Computed values

BaO2 [No. 14] by r2SCAN meta-GGA -> frequency of the strongest IR mode 201 cm⁻¹, IR intensity of the most intense mode 215 km/mol, sum of IR intensities 858 km/mol, largest ωLO among the polar modes 886 cm⁻¹
BiMnSbO6 [No. 163] by r2SCAN+U -> mean phonon frequency ⟨ω⟩ for Bi atoms 90 cm⁻¹, mean phonon frequency ⟨ω⟩ for Mn atoms 345 cm⁻¹, mean phonon frequency ⟨ω⟩ for Sb atoms 234 cm⁻¹, mean phonon frequency ⟨ω⟩ for O atoms 445 cm⁻¹
La3Si2O8Cl [No. 15], mobile electrons by r2SCAN + spin-orbit coupling (remark: The electrons are so heavy that they may hop rather than move in bands, which the calculation assumes) -> Seebeck coefficient at 300 K and a carrier concentration of 1e+18 cm⁻³ -804 μV/K, Seebeck coefficient at 300 K and a carrier concentration of 1e+19 cm⁻³ -606 μV/K, Seebeck coefficient at 300 K and a carrier concentration of 1e+20 cm⁻³ -407 μV/K, Seebeck coefficient at 300 K and a carrier concentration of 1e+21 cm⁻³ -206 μV/K
Ca2AsPO7 [No. 8], mobile electrons by r2SCAN + spin-orbit coupling -> Seebeck coefficient at 300 K and a carrier concentration of 1e+18 cm⁻³ -423 μV/K, Seebeck coefficient at 300 K and a carrier concentration of 1e+19 cm⁻³ -231 μV/K, Seebeck coefficient at 300 K and a carrier concentration of 1e+20 cm⁻³ -79 μV/K
CuPtGaO4 [No. 74], p-type transport by r2SCAN + spin-orbit coupling (remark: The undoped crystal's own electrons and holes change the coefficient by 10 μV/K or more up to 10¹⁹ per cm³ at 600 K and up to 10²⁰ at 900 K, and the second set's often at heavier doping and lower temperature too. Those values, of which some even have their sign reversed, hang on the gap, and on giving electrons and holes the same relaxation time. r2SCAN usually makes a gap too narrow. HSE06 gives these bands a gap of 1.43 eV; The holes are so heavy that they may hop rather than move in bands, which the calculation assumes) -> Seebeck coefficient at 600 K and a carrier concentration of 1e+18 cm⁻³ -347 μV/K, Seebeck coefficient at 600 K and a carrier concentration of 1e+19 cm⁻³ 159 μV/K, Seebeck coefficient at 600 K and a carrier concentration of 1e+20 cm⁻³ 433 μV/K, Seebeck coefficient at 600 K and a carrier concentration of 1e+21 cm⁻³ 250 μV/K
Zr3SiC [No. 63] by r2SCAN meta-GGA -> ρ (I ∥ a) at 300 K 18 μΩ-cm, 300 K resistivity in the b direction 52 μΩ-cm, c-axis resistivity at 300 K 48 μΩ-cm
ZnScGaO4 [No. 160], at T = 600 K by r2SCAN meta-GGA -> median mean free path of heat-carrying phonons 27 nm, median phonon group velocity (heat-carrying modes) 3.4 km/s, median lifetime of the phonons responsible for heat conduction 7.6 ps
LaBiOS2 [P4/nmm], electrons by HSE06 + spin-orbit coupling -> Seebeck coefficient at 600 K and a carrier concentration of 1e+18 cm⁻³ -524 μV/K, Seebeck coefficient at 600 K and a carrier concentration of 1e+19 cm⁻³ -341 μV/K, Seebeck coefficient at 600 K and a carrier concentration of 1e+20 cm⁻³ -146 μV/K, Seebeck coefficient at 600 K and a carrier concentration of 1e+21 cm⁻³ -33 μV/K
CrVO3 [No. 148], at T = 600 K by r2SCAN+U -> lattice contribution to the thermal conductivity 14 W/mK, kL (no isotope scattering) 14 W/mK, lattice contribution to the thermal conductivity with 100 nm grains 10 W/mK, phonon thermal diffusivity Dph 3.8 mm²/s, isochoric heat capacity Cv 3.83 MJ/(m³ K), Cv-weighted anharmonic phonon linewidth as % of frequency 1.5
YCuSc4S8 [No. 160] by r2SCAN meta-GGA (remark: without LO-TO splitting) -> ω_max(Γ) 373 cm⁻¹
ScFe4Ga4Al4 [No. 139] by GGA-PBEsol -> current-weighted MFP at 300 K 9.3 nm, conductivity spin polarization (σ_maj − σ_min)/(σ_maj + σ_min) 31 %
Zr2N2S [P63/mmc] by r2SCAN meta-GGA -> dE_g/dT at 300 K -0.05 meV/K, zero-point renormalization of the band gap -103 meV, vibrational correction to the energy gap at 300 K including zero-point motion -105 meV, Eg(300 K) − Eg(0 K) -2 meV, orientationally averaged clamped-ion permittivity 8.60